Calculated properties

Compound  Case  Theory  Remark  Result
sapphire (aluminum oxide)  Al self-interstitial, charge +2, spin 1/2, about C3 symmetry, nucleus: Al with 3 O at 1.77 Å and 1 Al at 2.25 Å, with the most spin  HSE06  this charge is never the stable one  aluminum-27 nuclear quadrupole coupling eQV_zz/h -17.6 MHz; quadrupole asymmetry parameter 0.00; net spin within the atom's Voronoi cell 0.344 electrons; s-projected spin magnetization within the atom's PAW sphere 0.139 electrons; p-orbital spin population in the atom's PAW sphere 0.117 electrons; Nd↑ − Nd↓ in the atom's PAW sphere 0.017 electrons
wurtzite aluminum nitride  As-for-Al substitution, charge -1, spin 1/2, about Cs symmetry, nucleus: Al with 4 N at 1.88 to 1.90 Å, 5.07 Å from the atom with the most spin, mean of 2 alike  HSE06  this charge is never the stable one  aluminum-27 nuclear quadrupole coupling eQV_zz/h 1.61 MHz; quadrupole asymmetry parameter 0.40; net spin within the atom's Voronoi cell 0.004 electrons; s-projected spin magnetization within the atom's PAW sphere 0.001 electrons; p-orbital spin population in the atom's PAW sphere 0.002 electrons